rVV10 gives Ta₂Mo₂Se₅Te₃ (P3m1) a formation energy of -0.45 eV/atom.

optB86b-vdW predicts that ZrNbN₂ (P6̄) has a formation energy of -1.48 eV/atom.

hybrid DFT (HSE06) gives Ba₂Cu (P3̄m1) a formation energy of 0.03 eV/atom.

r2SCAN+D4 gives Cd₃Be₃S₅Te (P3m1) (remark: doubtful: it includes the strain energy of another functional's geometry) a formation energy of -0.77 eV/atom.